Computed values

Pt4Si5 (I4/mmm) by MACE-MPA-0 (machine-learned potential) (remark: doubtful: it relaxed to a cell whose proportions differ from the given one's by over 8%; without LO-TO splitting) → highest zone-center phonon frequency 301 cm-1
Hg2Sn4S3Te3 (No. 6), at 3 GPa by HSE06 → theoretical band gap 0.78 eV